Computed values

| crystal | space group | functional | remark | formation energy from the elements [eV atom⁻¹] |
|---|---|---|---|---|
| Mo3V | Cmcm | PET-OMat-S (machine-learned potential) | - | -0.08 |
| Mn2CrS6 | C2/m | r2SCAN+rVV10 | doubtful: it includes the strain energy of another functional's geometry | -0.85 |
| SnSb3 | R-3m | MS-PBEl | - | -0.01 |
| LaAu | Pnma | AM05 | doubtful: it includes the strain energy of another functional's geometry | -0.76 |